DFT results

According to PBEsol on HSE06 geometries, Rh at the Mg position in MgO (charge +2, spin 1/2, about D4h symmetry, nucleus: Rh with 6 O at 1.99 to 2.04 Å, part of the defect and with the most spin) has a Voronoi spin population of the atom of 0.591 electrons.

According to DFT-r2SCAN, an O atom (bonded to 2 In, 1 Ga and 1 Zn; 2.89 Å from the defect) at an O vacancy holding one H (charge -1; as H on metal; the missing O was bonded to 3 In and 1 Zn; nearest metals In at 1.8 Å, In at 2.1 Å, Zn at 2.2 Å, In at 2.3 Å and Ga at 3.2 Å) in amorphous oxide with a metal composition of In:Ga:Zn = 2:1:1 (remark: not checked against measurements; a learned potential made the glass; it may ionize in a larger cell; metals trap two of the electrons, and in HSE06 such forms are almost never as stable as charge +1; without the cell's charged background, about 0.2 eV higher per unit of positive charge; with the core hole its sign may differ) has an O 1s BE shift (initial state only) vs. mean O BE of the defect-free film of -0.20 eV and a change in the atom's initial-state O 1s binding energy on introducing the defect of -0.03 eV.

According to r²SCAN+rVV10, the reaction Ga* + Cl* + HNMe2(g) → Ga(NMe2)* + HCl(g) at a top Ga atom (originally bonded to 3 N and 2 Cl) on GaN(0001), with three Cl for every four top Ga atoms (1.05 nm² cell) (remark: not checked against measurements; the polar slab has an unscreened field) has a reaction energy of the ligand's uptake of 1.24 eV.

At the rev-vdW-DF2//r²SCAN+rVV10 level, the reaction O-H* + O-POCl2* → (O)2POCl* + HCl (later ligand exchange; following O-H* + POCl3 → O-POCl2* + HCl; the grafted P is bonded to one O of the surface) on amorphous SiO2 with 4.1 OH/nm² (surface cell area 1.45 nm²) (remark: r2SCAN+rVV10 missed its lab check on barriers; one patch of a glass that a learned potential made) shows an activation barrier of 1.79 eV and an E_a,rev (from adsorbed products) of 1.71 eV.

At the PBEsol ΔSCF on r²SCAN geometries level, Y on Al's site next to a vacancy of O in α-Al2O3 (R-3c) (charge 0, atom: O with 3 Al at 1.83 to 1.93 Å and 1 Y at 2.44 Å, 2.4 Å from the defect) (remark: such values missed their lab check) shows a ΔBE(O 1s) vs. defect-free bulk of -0.53 eV.

At the r²SCAN with a full core hole level, an O atom (neighbours Ga at 1.93 Å (which has 5 O), Ga at 1.96 Å (4 O), In at 2.10 Å (6 O), In at 2.28 Å (6 O); 3.58 Å from the defect) at an O vacancy (charge +2; the missing O was bonded to 3 Ga; nearest metals Ga at 1.6 Å, Ga at 2.4 Å, Ga at 3.1 Å, In at 3.3 Å and Ga at 3.6 Å) in indium gallium oxide (amorphous, 1 In per 5 Ga) (remark: such values missed their lab check; a learned potential made the glass; includes a lasting rearrangement of the glass) shows a shift in the O K-edge absorption threshold with respect to the same atom without the defect of 0.04 eV and an O K-edge XAS spectral centroid relative to that of the same atom in the absence of the defect of -0.15 eV.

At the r²SCAN+rVV10 level, the reaction Ge-Ge + H2 → Ge-H + H-Ge of one molecule with one Ge-Ge bond in GeSe in the amorphous state (at one 2.5 Å bond picked for a low product, with the attacked Ge bonded to 3 Se and 1 Ge, and the leaving Ge to 4 Ge at angles of 82°, 107° and 112° to the bond, with the molecule beside it, before it reacts) (remark: a learned potential made the glass) shows an internuclear distance r(Ge–Ge), attacked atom to leaving atom of 2.49 Å, a separation between the Ge under attack and the incoming molecule's attacking H of 2.85 Å, a r(attacking H···transferred H) of 0.75 Å and a d(Ge_leaving–H_transferred) of 2.86 Å.

According to DD-r²SCAN, the complex formed by a vacancy on the Si sublattice and O at the C position in 3C-SiC (F-43m) (most stable configuration of each charge state) (remark: not checked against measurements) has a lowest eigenvalue of the elastic dipole tensor in charge state +1, with the Fermi level at the VBM (positive for lattice expansion) of -4.5 eV, an elastic dipole P_mid (intermediate eigenvalue, positive for outward expansion of the crystal), charge +1, E_F = VBM of -2.0 eV and a highest principal component of the elastic dipole tensor, P_max (charge state +1, Fermi level at the valence band maximum, positive for expansion of the host) of 7.3 eV.

At the LAK on r²SCAN geometries level, an O atom (bonded to 3 In and 1 Zn; 2.34 Å from the defect) at an O vacancy (charge 0; the missing O was bonded to 3 In and 1 Zn; nearest metals Zn at 1.8 Å, In at 1.8 Å, In at 2.5 Å, In at 2.7 Å and Zn at 3.8 Å) in amorphous In-Zn oxide (In:Zn = 2:1) (remark: such values missed their lab check; a learned potential made the glass) shows a C_Q (e²qQ/h) of ¹⁷O of -2.06 MHz.

According to DFT-HSE06, Mg at a substitutional site in Ge (at the measured lattice, charge -1, spin 1/2, about Cs symmetry, nucleus: Ge with 4 Ge at 2.44 to 2.46 Å, 6.32 Å from the atom with the most spin, mean of 2 alike) (remark: not fully relaxed; probably depends on the cell's size; sensitive to the k-mesh; the isotropic part lacks core polarization) has an isotropic ⁷³Ge hyperfine constant of -1.01 MHz and a ⁷³Ge anisotropic hf coupling A_aniso (A∥ = A_iso + 2A_aniso) of -1.51 MHz.

At the HSE06 on r²SCAN geometries level, heavily germanium-doped GaSb (F-43m, 1.1×10²¹ dopant atoms/cm³ on 6.25% of the antimony sites) (periodically arranged neutral impurities, cell dimensions from r2SCAN+rVV10 for the undoped crystal, no spin-orbit interaction) (remark: not checked against measurements) shows a distance of E_F below the VB edge of 0.384 eV and an E_C − E_F of 1.129 eV.

According to HSE06+D3(BJ), an O vacancy near the interface between amorphous SiO2 and monolayer MoS2, SiO2 on top (site in the amorphous SiO2 film, 4.1 Å off interface 1, CN = 2 (Si)) (remark: one site in one model; a metastable level; includes a wider rearrangement of the stack; this method missed its lab check) has a thermodynamic charge transition level ε(+2/+1) relative to the valence band maximum of monolayer MoS2 of 0.97 eV, a depth of the (+2/+1) trap level below the conduction band edge of monolayer MoS2 of 1.15 eV, a trap energy E_T − E_V for the +2/+1 transition, with respect to the a-SiO2 valence band of 3.69 eV and an energy from the +2/+1 transition level up to the amorphous SiO2 CBM of 3.78 eV.

According to transition-state theory on r²SCAN+rVV10, the reaction In(CH3)2* → InCH3* + CH3* (decomposition of an adsorbed fragment; the group's CH3 moves to a surface Al atom that is three or more bonds from its site, and its In atom bonds to a surface As atom that is two bonds from its site) at two bonded surface atoms (Al-CH3 and As-In(CH3)2) on otherwise clean AlAs(110) surface (surface cell area 1.36 nm²) (remark: this method missed its lab check on barriers) has a log10(k/s⁻¹) at 400 °C of 10.8, a log10(k/s⁻¹) at 550 °C of 11.0 and a log10(k/s⁻¹) at 700 °C of 11.2.

According to HSE06 on r²SCAN+rVV10 geometries, 2H-MoS2 (P63/mmc) with Os on 4.17% of the Mo sites (7.7×10²⁰ cm⁻³) (bulk layered crystal, periodic array of neutral dopants, at the undoped r2SCAN+rVV10 lattice, site symmetry mm2, no spin-orbit coupling) (remark: not checked against measurements; one dopant per cell can't show mixed charge states) has a number of itinerant carriers in the host bands per dopant of 0.00.

At the harmonic transition-state theory on optB88-vdW//rev-vdW-DF2 level, the reaction O3* → O2* + O* on Ru(10-15) precovered with 1.2 DMPD per nm² (1.69 nm² cell, dmpd: 2,4-dimethylpentadienyl) (remark: the same calculation in rev-vdW-DF2 missed its lab check on clean surfaces' barriers; an adsorbed state may be short-lived; it may split as it lands; no saddle was found on the path) shows a log10 k_f(200 °C) in s⁻¹ of 13.0, a log10 k_f(300 °C) in s⁻¹ of 13.1, a log10 k_f(400 °C) in s⁻¹ of 13.1 and a lg(k_rev/s⁻¹) at 300 °C, site-normalised, unit coverages of -15.6.

At the r²SCAN+rVV10 level, the ligand transfer F* + B(CH3)3 → CH3* + BF(CH3)2, which hands CH3 to a top Li atom (originally bonded to 5 F) on LiF(100) surface (surface unit cell of 1.18 nm²) (remark: not checked against measurements; the ligand ends on another atom) shows a reaction energy at infinite separation of both reactants and products of 2.01 eV.

According to r²SCAN+rVV10//rev-vdW-DF2, H abstraction from H2O* to give OH* and H* on Mo(110) bearing 1.7 PhEt per nm² (1.75 nm² cell, PhEt: ethylbenzene) (remark: the same calculation in rev-vdW-DF2 missed its lab check on clean surfaces' barriers; the search may have missed a lower arrangement of the layer; the clean surface's cell may differ in width) has a TS energy shift, covered minus clean surface, gas-referenced of 0.26 eV.

At the HSE06 ΔSCF level, a Si atom (bonded to 2 Si at 2.33 to 2.36 Å and 2 Ge at 2.39 to 2.43 Å; 3.9 Å from the defect's centre; 4.9 Å into the Si0.5Ge0.5 from the interface) at a Si vacancy (charge -1; spin moment 1 μB; 7.7 Å into the Si0.5Ge0.5 from the interface) in a stack of fully strained Si0.5Ge0.5 on Si(001) (remark: atoms' shifts narrowly missed their lab check; one small model of the interface; the mean of any spin-split line; the frozen core made Si's shifts 12% too large in test molecules) shows a ΔBE(Si 2p) vs. the interior average of defect-free Si0.5Ge0.5 of -0.37 eV.

At the r²SCAN-D4/SMD//B3LYP-D4 with no outer waters and a literature proton hydration energy level, the aqueous equilibrium [Hf(C2H4NO2)2(OH)2(H2O)] ⇌ [Hf(C2H4NO2)2(OH)3]⁻ + H⁺ (ligand, in any protonation state: glycinate) (remark: the same calculation in ωB97M-V/SMD missed its lab check; the method's mean absolute error on like measurements is 4.0 log units) shows a −log₁₀ K_a (T = 25 °C) of 5.8.

At the HISS level, the complex formed by Zr at the Hf position and La at the Hf position in baddeleyite-type HfO2 (total spin moment of 2 μB in the +1 charge state and 1 μB in the 0 charge state) (remark: the host also self-traps holes; such values missed their lab check) shows an E_opt (vertical), hole photoionization to the valence band from charge +1 of 2.18 eV.

According to rev-vdW-DF2, the SiHBr2/W(110) adsorption system (remark: some starts fell apart, so it may be short-lived) has a nearest surface W distance from adsorbate Si of 2.45 Å, a nearest surface W distance from adsorbate H of 1.86 Å, a nearest surface W distance from adsorbate Br of 2.69 Å, a d_max(Br-Si) within the adsorbate of 2.47 Å and a d(Si–H) in the adsorbate of 1.68 Å.

At the r²SCAN molecular dynamics level, one impact of a neutral 5 eV F atom on clean Si(100)-p(2×2) with buckled dimers (launched straight down at a 0 K slab, toward a spot 0.1 Å from the highest Si atom, on a line 0.10 Å from a top Si and 1.82 Å from another Si 1.4 Å below the top, depths counted down from the highest host atom, negative values lying above it) (remark: the total energy wasn't well conserved; one trajectory, not a mean) shows a kinetic energy carried by the projectile 94.4 fs into the trajectory of 0.15 eV, a kinetic energy carried by the projectile 127.4 fs into the trajectory of 0.83 eV, a kinetic energy carried by the projectile 169.5 fs into the trajectory of 0.61 eV, a kinetic energy carried by the projectile 217.5 fs into the trajectory of 0.93 eV, a kinetic energy carried by the projectile 237.3 fs into the trajectory of 0.67 eV and a kinetic energy carried by the projectile 297.3 fs into the trajectory of 0.23 eV.

According to rev-vdW-DF2, C diffusion along the coincidence interface of Rh(111) with two sheets of graphene (matched at 13:16 surface cells, rotated by 13.9°, graphene strained by -1.6% and -1.6%) (remark: the same calculation in r2SCAN missed its lab check; an idealized interface) has a diffusion barrier of interstitial C along [-101] of 0.82 eV and a diffusion barrier of interstitial C along [1-21] of 0.82 eV.

At the r²SCAN with HSE06 band edges level, interstitial Si in CuAu-ordered GaAlAs2 (P-4m2) (an ordered alloy) (remark: a lower state may be missing; a charge may not be stable) shows a (0/-1) acceptor level above the valence band of 1.68 eV, a (0/-1) acceptor level below the conduction band of 0.17 eV, a (-1/-2) double acceptor level above the valence band of 1.69 eV and a (-1/-2) double acceptor level below the conduction band of 0.15 eV.